DFT results

r2SCAN-D4//ωB97X-D3(BJ) predicts that the gas-phase dissociation Mo(OMe)4 → Mo(OMe)3 + OCH3 (remark: not checked against measurements; a ground state's spin is unsure) has a bond dissociation energy at 0 K of 3.11 eV.

r2SCAN-D4/SMD//B3LYP-D4 gives the aqueous oxidation of the Si-Si bond of Si(GeH3)(SiH3)(OH)-SiH3 (a cluster model of SiGe) by peracetic acid (3 extra explicit H2O, [etchant] = 1 M, multistep oxidation pathway) (remark: this method missed its lab check; the change with temperature is unreliable) a log10 of the Eyring rate per bond in s⁻¹ (80 °C, 1 mol/L of etchant) of 1.3.

HSE06-D3(BJ)//r2SCAN+rVV10 gives the etch reaction FeCl2(s) + 2 Hacac(g) → Fe(acac)2(g) + 2 HCl(g) of bulk FeCl2 crystal (space group C2/m) (remark: only r2SCAN+rVV10 has a lab check's verdict) an overall reaction energy per atom removed of 1.94 eV.

LAK + Boltzmann transport gives MnP-type NiSi(010) under a monolayer of hexagonal BN (simulation cell covering 114 Å² of surface) (remark: the same calculation in r2SCAN missed its lab check on pure metals) a diffuseness 1 - p of electron scattering (share of drift momentum lost, 0 if specular) of 0.399, an added resistivity times thickness per surface of a thick film (averaged over current directions) of 8.68 μΩ cm nm, an added resistivity times thickness per surface of a thick film (current along [100]) of 4.95 μΩ cm nm and an added resistivity times thickness per surface of a thick film (current along [001]) of 12.42 μΩ cm nm.

HSE06 predicts that wurtzite AlN with Be on 12.5% of the cation sites and Ti on 12.5% of the cation sites (stress-free, one quasi-random Al36Be6Ti6N48 cell, single domain) (remark: the same calculation in r2SCAN+rVV10 missed its lab check) has a piezoelectric constant d33 of 11.0 pm/V, a piezoelectric constant d31 of -3.7 pm/V, a piezoelectric constant d15 of -1.5 pm/V and a piezoelectric constant d33,f of a clamped film (along c) of 7.68 pm/V.

LDA + Kubo-Greenwood on PBEsol geometries gives copper atoms randomly occupying aluminum lattice sites in CuAl2 (space group No. 140) (6.2 defects per 100 lattice sites, i.e. 9% of the Al sublattice, static lattice, directionally averaged) (remark: not checked against measurements) a residual resistivity of 10.3 μΩ cm and a residual resistivity per defect concentration of 1.7 μΩ cm per % of sites.

LAK on r2SCAN geometries predicts that an In atom (bonded to 6 O; 2.56 Å from the defect) at interstitial H (charge +1; as a hydroxyl; nearest metals Zn at 2.3 Å, Zn at 2.5 Å, In at 2.5 Å, In at 2.6 Å and In at 2.8 Å) in a-InGaZnO4 (remark: such values missed their lab check, which had only other elements; a learned potential made the glass) has a quadrupole coupling C_Q of ¹¹⁵In of 285 MHz.

PBEsol predicts that a 2-atom tin nucleus on the clean α-Al2O3(0001) surface (lowest-lying isomer found, unreacted with the support) (remark: the same calculation in r2SCAN+rVV10 missed its lab check) has a binding energy per atom against isolated adatoms (positive if bound) of 0.55 eV and an energy to detach one atom as an isolated adatom of 1.10 eV.

rev-vdW-DF2 predicts that an ordered monolayer of the alkyne C12H5F17 (Ge-H* + R-C≡CH → Ge-CH=CHR*, R = 1H,1H,2H,2H-perfluorodecyl) on (2×1) phase of H on Ge(100) with all dimers doubly occupied (one H per dimer atom) (grafting density 3.13 molecules/nm², 2 per simulation cell) has a number of gauche bonds in the tails of 0 per cell, a mean number of bonds to the surface of 1 per molecule and a mean bond length from the molecule's C to the surface's Ge of 1.95 Å.

r2SCAN on HSE06 geometries gives a vacancy–C defect pair (VSi–CSi) in 4H-SiC (4H polytype, charge -1, spin 3/2, on the hexagonal site of Si and the quasi-cubic site of Si, about Cs symmetry, nucleus: C with 1 C at 1.69 Å and 3 Si at 1.93 to 1.94 Å, 2.73 Å from the atom with the most spin) a net spin on the atom (in its Voronoi cell) of 0.070 electrons.

B3LYP-D4/C-PCM gives the intermediate in the aqueous cleavage of the Si-Si bond of Si(OH)2F-SiH3 (a cluster model of silicon) by HF (3 further explicit waters, etchant at 1 mol/L, associative path; at this point: adduct) a Si-Si distance (bond to the leaving group) of 2.348 Å.

r2SCAN predicts that cubic SiC (3C, F-43m) doped with 7.6×10²⁰ cm⁻³ Sb (1.56% of the Si sites) (periodic charge-neutral doping, pristine r2SCAN lattice constants, SOC not included) (remark: not checked against measurements) has a Fermi level above the conduction band edge of 0.417 eV.

ωB97M-V//ωB97X-D3(BJ) gives the gas-phase dissociation MeCH=NH⁺ → CH2CHNH⁺ (rearranged) + H (parent molecule: ethanimine) (remark: not checked against measurements) a dissociation energy at 0 K of 2.60 eV.

r2SCAN predicts that C at the Σ5 (210)[001] symmetric tilt grain boundary in bcc Nb (one solute atom per 0.98 nm²) (remark: not checked against measurements) has a free-surface segregation energy from an interstitial site in bulk Nb (negative if bound) (solute at its most stable site on either fracture surface) of -0.25 eV.

CCSD(T) with measured sublimation enthalpies predicts that the reaction Rh(CH2CHCHCH2)Cp(g) + 9/2 N2H4(g) → Rh(s) + 9 HCN(g) + 10 H2(g) has a reaction enthalpy at 298 K of 5.11 eV.

r2SCAN gives polar orthorhombic (Pca21) Hf0.5Zr0.5O2 with Al on 6.25% of the cation sites, Ce on 3.12% of the cation sites and compensating vacancies on 1.56% of the O sites (stress-free, one quasi-random Zr15Hf14Al2CeO63 cell) (remark: not checked against measurements) a mean optical permittivity of 4.87.

PBEsol predicts that GaN (wurtzite), Lu content 33.3% of cation sites (σ = 0, monodomain, single SQS configuration, Ga32Lu16N48) (remark: not checked against measurements) has an elastic constant C11 of 249 GPa, an elastic constant C12 of 128 GPa, an elastic constant C13 of 116 GPa, an elastic constant C33 of 213 GPa and an elastic constant C44 of 67 GPa.

HSE06 gives an O vacancy in amorphous In-Ga oxide (In:Ga = 1:1) (180-atom sample no. 3, Fermi level at the conduction band minimum, against ½O2) (remark: a learned potential made the glass; not checked against measurements) a formation energy at the most stable site (charge 0) of 2.49 eV.

r2SCAN gives a free-standing 0.43 nm thick (110) film of Mo3Si (space group Pm-3n) (5 atomic layers, both faces Si-terminated, 300 K, current along [001]) (remark: not checked against measurements) a ballistic conductance per width of 2.93 G₀/nm, a ballistic conductance per cross-sectional area of 0.525 ×10¹⁵ S/m², a ratio to the bulk's ballistic conductance per area of 0.636 and a ratio to the bulk's conductivity (at the same constant relaxation time) of 0.563.

binary-encounter-Bethe (BEB) theory on Hartree-Fock orbitals with an ωB97M-V threshold gives gaseous SnI3 (name: tin triiodide) (remark: not checked against measurements) a total electron-impact ionization cross section at 10 eV of 0.279 Å², a total electron-impact ionization cross section at 12 eV of 2.05 Å², a total electron-impact ionization cross section at 15 eV of 6.05 Å², a total electron-impact ionization cross section at 20 eV of 11.2 Å², a total electron-impact ionization cross section at 30 eV of 16.5 Å² and a total electron-impact ionization cross section at 50 eV of 19.3 Å².

HSE06 gives the H interstitial (H_{i}) in diamond cubic Si (space group No. 227) (charge-state-specific ground-state geometry) a change in formation energy at a hydrostatic volume change of -1.5% (charge -1, Fermi level at the valence band top) of 1 meV, a change in formation energy at a hydrostatic volume change of +1.5% (charge -1, Fermi level at the valence band top) of -3 meV, a change in formation energy at -2% biaxial strain in the (001) plane in the most favourable orientation (charge -1, Fermi level at the valence band top) of -104 meV, a change in formation energy at +2% biaxial strain in the (001) plane in the most favourable orientation (charge -1, Fermi level at the valence band top) of -185 meV, a change in formation energy at -1% strain under uniaxial stress along [110] in the most favourable orientation (charge -1, Fermi level at the valence band top) of -83 meV and a change in formation energy at +1% strain under uniaxial stress along [110] in the most favourable orientation (charge -1, Fermi level at the valence band top) of -50 meV.

r2SCAN+rVV10//rev-vdW-DF2 predicts that an adlayer of acac on Ni-terminated δ-Ni2Si(100) (axes b < a < c) (1.05 nm² cell, acac: acetylacetonate) (remark: not checked against measurements) has a mean formation energy per adsorbate (1.0 per nm², against CH4(g), H2O(g) and H2(g)) of 4.49 eV, a mean formation energy per adsorbate (1.9 per nm², against CH4(g), H2O(g) and H2(g)) of 4.40 eV, a mean formation energy per adsorbate (2.9 per nm², against CH4(g), H2O(g) and H2(g)) of 4.74 eV and a mean formation energy per adsorbate (3.8 per nm², against CH4(g), H2O(g) and H2(g)) of 4.95 eV.

ωB97M-V without VV10//ωB97X-D3(BJ) gives gaseous Ag(dmae) (name: (2-dimethylaminoethoxo)silver) (remark: not checked against measurements) a mean static electronic polarizability of 13.3 Å³.

rev-vdW-DF2 predicts that CH2NC adsorbed on Ni/Si-terminated NiSi(010) (axes b < a < c) has a shortest bond from adsorbate C to surface Si of 1.91 Å, a shortest bond from adsorbate N to surface Ni of 2.01 Å, a longest C-N bond length within the adsorbate of 1.46 Å and a C-H bond length within the adsorbate of 1.10 Å.